First-principles data

With DFT (r2SCAN), we obtain for a vacancy of As next to interstitial H in zinc-blende AlAs (F-43m) (charge -1, Cs symmetry, local vibrational mode: the highest of 5, mainly a stretch of Al-H) (remark: rough, as the stretch pulls hard on its neighbours) a H→D isotope shift of the defect's harmonic vibrational frequency of -491.0 cm⁻¹ and a ν(H)/ν(D) (harmonic, H → D at the defect) of 1.400. With DFT (r2SCAN), we obtain for the (Si_Y + H_i) complex in bixbyite Y2O3 (charge +2, C1 symmetry, local vibrational mode: the 6th highest of 7, mainly a stretch of O-Si) (remark: its lab check passed, but had no case like this) a harmonic vibrational frequency shift on substituting ³⁰Si for the defect's ²⁸Si of -9.1 cm⁻¹ and a ¹⁶O → ¹⁸O isotope shift of the harmonic frequency for an O atom 1.69 Å from the defect Si atom of -20.3 cm⁻¹. Calculations on the (Be_Ga + Sc_Ga) complex in GaN (charge 0, Cs symmetry, local vibrational mode: the highest of 5) with DFT (r2SCAN) yield an isotopic shift in harmonic frequency on replacing ¹⁴N with ¹⁵N at a site 1.67 Å from the defect's Be of -4.6 cm⁻¹. Calculations on H_i in zircon-type ZrSiO4 (charge -1, C2h symmetry, local vibrational mode: the highest of 2) with DFT (r2SCAN) (remark: rough, as the stretch pulls hard on its neighbours) yield a H→D isotope shift of the defect's harmonic vibrational frequency of -604.9 cm⁻¹ and a ν(H)/ν(D) (harmonic, H → D at the defect) of 1.392. With DFT (r2SCAN), we obtain for Al on Ge's site next to Si on Ge's site in α-quartz GeO2 (P3121) (charge -1, C1 symmetry, local vibrational mode: the 11th highest of 11, in a phonon gap) (remark: its lab check passed, but had no case like this; may lie within the host's longitudinal optical band) a harmonic vibrational frequency shift on substituting ³⁰Si for the defect's ²⁸Si of -0.4 cm⁻¹. Calculations on the (H_i + H_i) complex in ZnTe (charge 0, nearly D2d symmetry, local vibrational mode: the 3rd highest of 4, mainly a rattling of the whole H2 molecule) with DFT (r2SCAN) yield an isotope shift of the harmonic frequency on replacing both H atoms of the defect with D of -156.0 cm⁻¹ and a ratio of harmonic wavenumbers before and after replacing both H atoms in the defect with deuterium of 1.407. Calculations on the (Ge_La + H_i) complex in hexagonal La2O3 (No. 164) (charge +2, C1 symmetry, local vibrational mode: the 2nd highest of 3 found about its light atoms, a bend or wag of H across its bond to O) with DFT (r2SCAN) yield a H→D isotope shift of the defect's harmonic vibrational frequency of -233.4 cm⁻¹ and a ν(H)/ν(D) (harmonic, H → D at the defect) of 1.385. With DFT (r2SCAN), we obtain for the (Si_In + V_P) complex in InP (charge 0, Cs symmetry, local vibrational mode: the 5th highest of 6, in a phonon gap) (remark: its lab check passed, but had no case like this) a harmonic vibrational frequency shift on substituting ³⁰Si for the defect's ²⁸Si of -2.2 cm⁻¹. With DFT (r2SCAN), we obtain for the (La_Hf + H_i) complex in monoclinic HfO2 (No. 14) (charge +1, C1 symmetry, local vibrational mode: the 2nd highest of 2, a bend or wag of H across its bond to O) a ¹⁶O → ¹⁸O isotope shift of the harmonic frequency for an O atom 0.98 Å from the defect H atom of -3.3 cm⁻¹. With DFT (r2SCAN), we obtain for the (Mg_In + Si_In) complex in bixbyite In2O3 (charge 0, C1 symmetry, local vibrational mode: the 5th highest of 6 found about its light atoms, mostly of atoms other than the defect's Si and Mg, in a phonon gap) (remark: its lab check passed, but had no case like this; the structure may be metastable in r2SCAN; further local modes may be missing; may lie within the host's longitudinal optical band) a change in harmonic vibrational wavenumber when magnesium-26 replaces magnesium-24 in the defect center of -0.6 cm⁻¹ and a change in harmonic vibrational frequency on ¹⁸O labelling of a neighbouring ¹⁶O atom of -6.5 cm⁻¹. Calculations on the (B_Mg + V_O) complex in MgO (charge +1, Cs symmetry, local vibrational mode: the 2nd highest of 2) with DFT (r2SCAN) (remark: its lab check passed, but had no case like this) yield a ¹¹B→¹⁰B isotope shift of the harmonic frequency for the defect's B atom of 25.7 cm⁻¹. Calculations on the (N_S + Nb_Mo) complex in 2H-MoS2 (2H polytype, at the measured lattice, charge -1, Cs symmetry, local vibrational mode: the 2nd highest of 4) with DFT (r2SCAN) yield a Δω_harm (¹⁴N → ¹⁵N at the defect N) of -17.9 cm⁻¹.